formula & space group & theory & result \\
\hline
manganese tungsten iodide (MnWI6) & R-3 & r²SCAN+U+rVV10 & volume 34.0 Å³ per atom \\
Li5FeO4 & Aea2 & DFT-PBE & density 2.61 g/cm³; energy above competing phases -7 meV/atom; cohesive energy 4.31 eV/atom \\
Na2Cu5S5 & P63/mmc & DFT-r2SCAN & density 4.21 g/cm³; energy above competing phases 26 meV/atom; cohesive energy 3.59 eV/atom; states at Fermi level 0.66 per eV per atom \\
BaMnCuP2 & I-4m2 & DFT-r2SCAN & volume 20.3 Å³ per atom \\
La-Ni-In compound La2Ni2In & Cmmm & DFT-r2SCAN & energy of formation -0.45 eV per atom \\
manganese zinc arsenide (MnZnAs) & P4/nmm & DFT-r2SCAN & net moment 0.00 μB per atom \\
Rb3Lu(PO4)2 & P-3m1 & DFT-HSE06 & calculated least direct gap 6.62 eV; density 4.55 g/cm³; energy above competing phases -41 meV/atom \\
tetragonal spinel CoMn2O4 & - & r²SCAN+U & volume 10.9 Å³ per atom \\
scandium iron aluminum silicide (Sc2FeAlSi) & Imm2 & DFT-r2SCAN & largest atomic moment 2.31 μB; magnetisation 0.18 T; size of the spin polarisation at Fermi level 40 %; lead of parallel spins over the best other order 67.1 meV per magnetic atom \\
titanium beryllium silicide (TiBeSi) & Pnma & DFT-r2SCAN & density 3.84 g/cm³; energy above competing phases -37 meV/atom; cohesive energy 4.97 eV/atom; states at Fermi level 0.28 per eV per atom \\
vanadium oxide (V2O5) & Fdd2 & DFT-r2SCAN & net moment 0.00 μB per atom \\
Cs2TlPBr6 & Fm-3m & DFT-HSE06 & calculated least direct gap 1.19 eV \\